Calculated properties

## CsCl-type HoRh
r²SCAN results
Ho 5d PDOS at EF (states/eV/Ho atom): 0.29
Rh 4d PDOS at EF (states/eV/Rh atom): 0.40